Computed values

## ordered Ge0.5Si6.5C (No. 8), point defect C_Si⁰ (site 6 of 10), 32-atom cell, μ_i = μ_i(pure element)
SCAN+rVV10 results
remark: doubtful: it includes the strain energy of another functional's geometry
ΔE_f: 1.22 eV

## CoGe (No. 62)
r2SCAN+rVV10 results
mean density of states in a window of roughly ±0.2 eV centred on E_F: 0.723 states/eV per atom

## half-Heusler TmPtSb
PBEsol+U+SOC results
net magnetic moment μ: 0.59 μB/atom

## ZrSnS2Se2 (No. 12), point defect Cl_Se (next to 1 Sn and 2 Zr), 1 out of 8
SOGGA results
remark: doubtful: it includes the strain energy of another functional's geometry
substitution energy: -1.44 eV

## Ta5W (P4/mmm), (110) surface, 4.6 Å film
r2SCAN+SOC results
surface energy γ: 2.75 J/m2

## Sc2HfRh9 (No. 123), point defect Lu_Sc, 1 out of 8
MACE-MPA-0 (machine-learned potential) results
substitution energy: 0.11 eV

## Y6As2PS3 (No. 2)
HSE06 results
mean density of states in a window of roughly ±0.4 eV centred on E_F: 0.262 states/eV per atom

## Rh7Co2 (P-31m), (10-10) surface, 7.9 Å film
PBEsol+DMFT results
remark: not the ground state
largest lasting magnetic moment of any d shell in the paramagnetic regime: 1.467 Bohr magnetons
largest unscreened (instantaneous) d-shell local moment: 1.907 Bohr magnetons
effective mass enhancement: 2.111

## (110) La5P4S surface (No. 139), 11.9 Å slab
SevenNet-0 (machine-learned potential) results
surface energy γ: 0.55 J/m2

## HfNbZn2 (P4/mmm), Ta substituting for Hf, 1 in 8
HSE03 results
mean density of states in a window of roughly ±0.4 eV centred on E_F: 0.456 states/eV per atom

## WMo2VTe8 (No. 187), point defect H_i⁰, 36-atom cell, μ_i = μ_i(pure element)
rVV10 results
ΔE_f: -0.21 eV

## ordered Hf0.5Zr0.5S0.75Se1.25 (No. 1), point defect Zr_i⁰, 48-atom cell, μ_i = μ_i(pure element)
r2SCAN+D3(BJ) results
ΔE_f: -1.80 eV

## Rb2Na2ThO4 (No. 12), point defect V_O⁰ (3-fold site), 27 atoms/cell
AM05 results
calculated maximum gap around the Fermi energy: 1.357 eV
calculated gap between the highest occupied and lowest unoccupied levels: 0.308 eV

## (010) Sc3NO3 surface (No. 11), 7.8 Å slab
r²SCAN results
surface energy γ: 2.08 J/m2

## In4AlAs3Sb2 (R3m), (11-20) surface, 6.5 Å film
PET-OMat-S (machine-learned potential) results
surface energy γ: 0.40 J/m2

## (100) Zr6PdIn surface (No. 139), 11.0 Å slab
r²SCAN results
work function: 3.79 eV

## Mg2NiAg (No. 225)
GGA-PBEsol results
ΔE_f: -0.14 eV atom⁻¹

## LiCa2RuO6 (No. 14), point defect Li_Ru⁰, 40 atoms/cell
r²SCAN results
mean outward relaxation of the nearest neighbours around the defect: 0.090 Å
maximum host-atom displacement Δr_max: 0.377 Å

## Zr3InN2 (No. 194), point defect P_N, 1 out of 12
r²SCAN results
mean density of states in a window of roughly ±0.4 eV centred on E_F: 0.441 states/eV per atom

## (001) TaSn surface (No. 198), 10.8 Å slab
r²SCAN results
surface energy γ: 1.40 J/m2

## TiW2 (No. 227), point defect V_W⁰, 24 atoms/cell
LAK results
mean density of states in a window of roughly ±0.4 eV centred on E_F: 0.687 states/eV per atom

## Ru4RhAl5 (P4/mmm)
HSE12s+SOC results
calculated band-gap energy: 0.00 eV

## (100) RbMoPO5Cl surface (No. 129), 12.9 Å slab
LDA results
electron affinity (EA): 4.70 eV

## (110) WRu2Zn surface (No. 123), 6.5 Å slab
r²SCAN results
mean density of states in a window of roughly ±0.2 eV centred on E_F: 0.885 states/eV per atom